Simulation summary

- CoC2N4H2 (Pnnm, no. 58): r2SCAN+rVV10 (remark: the magnetic order is undecided) magnetic moment per atom 0.33 Bohr magnetons per atom